DFT results

Fm-3m Pd(100) on P63/mmc BaAgP(10-10); r2SCAN+rVV10; shortest interatomic distance across the interface 2.18 Å; interface dipole Δ 1.63 eV